First-principles data

* Fe1 P1 Ta1 in Pnma: DFT (r2SCAN) volume 12 Å³ per atom
* Y3Ru2Zn in P4/mmm, (110) surface, 4.8 Å film: r2SCAN+SOC (remark: doubtful) density of states within about 0.2 eV of the Fermi level 0.986 states/eV per atom
* As1 N1 Sr2 Zn1 (100) in P2₁/m, thickness t = 13.0 Å: PBEsol+U ionization potential 2.3 eV
* Cu1 Hf1 Ni2 (100) in I4/mmm, thickness t = 7.5 Å: PET-OMat-S (machine-learned potential) surface energy 2.0 J/m²
* Cs1 F7 Sc2 in Cmmm, Fᵢ⁰, 30-atom simulation cell: DFT (LDA) net spin moment of the cell 1 μB, largest spin moment on one atom 0.445 μB
* Ti5VC2N4 in Cm, Hf substituting for Ti (site 4 of 5), 1 in 15: r2SCAN+SOC (remark: doubtful: it includes the strain energy of another functional's geometry) substitution energy 0.1 eV
* Pd2 Sc3 (110) in P4/mmm, thickness t = 4.6 Å: DFT (r2SCAN) mean distance to the nearest neighbour 2.683 Å, distance between the film's outermost nuclei 2.379 Å, shortest distance between two atoms 2.626 Å
* Bi2 Sb1 Sr4 in I-42d: DFT (r2SCAN) lattice constant a 10.10 Å, lattice constant c 10.15 Å